DFT results

tetragonal Sc2CuAu3 (100) (P4mm), ScAu2 termination above ScCuAu
functional: DFT-r2SCAN
work function: 3.9 eV

Y0.35La0.65NbO4 (C2/c), randomly substituted solid solution
functional: DFT-HSE06
energy gap Eg from the VBM to the CB valley at k ≈ (0.11, 0.01, 0.38): 5.36 eV
energy gap Eg from the VBM to the CB valley at k ≈ (0.01, 0, 0.31): 5.45 eV
energy gap Eg from the VBM to the CB valley at k ≈ (0.8, 0, −0.34): 5.55 eV

cubic Ti7SiN8 (Fm-3m), dilute Y impurity
functional: DFT-r2SCAN
remark: it replaces Si; with a chemical potential of 0.0 eV for the replaced atom
solution energy referenced to the solute's elemental chemical potential: -3.19 eV

rhombohedral Ni2Fe3Sn(PO4)6 (R3)
functional: DFT-r2SCAN
theoretical band gap with SOC: 0.00 eV

tetragonal Ag3Sn (101) (I4/mmm), half a layer of Ag termination above Ag and Sn
functional: DFT-r2SCAN
surface formation energy: 0.8 J m⁻²

MnCoGa (I4mm), (110) surface, ending in MnCoGa over MnCoGa
functional: DFT-r2SCAN
surface formation energy: 1.6 J m⁻²

beta-trisilicon tetranitride (P63/m), aluminum incorporated on the silicon sublattice complexed with oxygen in an interstitial position
functional: DFT-r2SCAN
E_bind for (Al_Si-O_i) (q = 0) from Al_Si (q = 0) + O_i (q = 0) (positive = bound): 0.48 eV
E_bind for (Al_Si-O_i) (q = -1) from Al_Si (q = -1) + O_i (q = 0) (positive = bound): 0.40 eV

bixbyite In2O3 (Ia-3), F on O's site next to a vacancy of In
functional: DFT-HSE06
E_bind for Fermi level at the conduction band minimum (positive = bound): 1.68 eV
E_bind for neutral defects (positive = bound): 1.57 eV

rhombohedral Mg2P2Se6 (R-3)
functional: r²SCAN+rVV10
layer strain upon isolation from the bulk: 0.0 %
interlayer distance in the bulk crystal: 6.74 Å
min. interlayer contact length: 3.94 Å

monoclinic TiSnO4 (Cm), tin vacancy defect, Wyck. 2a, frac. coords. 0.68 0 0.65, most defect-favoring growth limit
functional: r²SCAN with HSE06 band edges
defect formation energy E^f for a mid-gap Fermi level: 4.34 eV

orthorhombic YGe2 (110) (Cmcm), Y termination above Ge
functional: DFT-r2SCAN
work function: 2.9 eV

tetragonal AgCd2AlO4 (I-42m), cobalt incorporated on the aluminum sublattice
functional: r²SCAN with HSE06 band edges
emission FWHM at room temperature for hole capture in charge state 0: 0.43 eV

wurtzite cadmium(II) telluride (P63mc), cadmium vacancy defect
functional: DFT-HSE06
remark: further charges may be stable
(+2/0) charge transition level above the VBM: 0.24 eV
(+2/0) charge transition level below the CBM: 1.37 eV
(0/-2) charge transition level above the VBM: 0.56 eV
(0/-2) charge transition level below the CBM: 1.05 eV

monoclinic hafnium(IV) oxide, barium incorporated on the hafnium sublattice complexed with hydrogen in an interstitial position
functional: DFT-HSE06
E_bind for (Ba_Hf-H_i) (q = -1) from Ba_Hf (q = -2) + H_i (q = +1) (positive = bound): 0.82 eV
E_bind for (Ba_Hf-H_i) (q = -3) from Ba_Hf (q = -2) + H_i (q = -1) (positive = bound): 0.23 eV

orthorhombic Y3Ni2Ge3 (100) (Cmcm), Y3Ni2Ge3 termination above Y3Ni2Ge3
functional: DFT-r2SCAN
direction-averaged surface stress (tensile positive): 1.5 N/m

orthorhombic MgScZr2N4 (Imma), neutral nitrogen vacancy defect, under N-rich conditions, 8i site with fractional coordinates 0.25, 0.25, 0.5
functional: DFT-r2SCAN
unrelaxed defect formation energy: 4.53 eV
change in net magnetic moment: 0.0 μ_B

orthorhombic MnPd7 (041) (Cmmm), MnPd7 termination above MnPd7
functional: DFT-r2SCAN
work function: 5.0 eV

Bi4Ta2O11 (P-1), (010) surface, ending in BiO over O, from the bulk band edges
functional: DFT-HSE06
valence band maximum below the vacuum level: 6.2 eV

hexagonal CsNiI3 (11-20) (P63/mmc), half a layer of CsNiI termination above I, from the bulk band edges
functional: DFT-HSE06
CBM depth below vacuum: 3.0 eV

BiSnBS4 (P21), (001) surface, ending in Bi over S, from the bulk band edges
functional: r²SCAN+rVV10
valence band maximum below the vacuum level: 5.0 eV

tetragonal SrGaAlS4 (P4/nbm), lithium incorporated on the strontium sublattice
functional: r²SCAN with HSE06 band edges
remark: further charges may be stable
spectral width of the emission at room temperature (e⁻ capture, initial q = 0): 0.44 eV

tetragonal Cu2AlBSe4 (I-4), magnesium incorporated on the copper sublattice, Wyckoff site 2c, atomic coordinates 0, 0.5, 0.25
functional: DFT-HSE06
(+1/-1) charge transition level above the VBM: 2.26 eV
(+1/-1) charge transition level below the CBM: 0.38 eV

rhombohedral Sc2N (0001) (R-3m), Sc termination above N
functional: DFT-r2SCAN
work function: 3.7 eV

rhombohedral copper sesquioxide (0001) (R-3c), Cu termination above 3 O, from the bulk band edges
functional: DFT-r2SCAN
CBM depth below vacuum: 6.0 eV